{"formula": "Nb2SiC", "sg": "P63/mmc", "case": "on the lattice of Nb2AlC", "xc": "DFT-r2SCAN", "density of states within about 0.2 eV of the Fermi level [states/eV per atom]": 0.542}
{"formula": "BaTiS4", "sg": "C2/c", "case": "-2% biaxial strain in the (100) plane", "xc": "DFT-PBEsol", "remark": "doubtful", "mean electron mass [electron masses]": 2.18}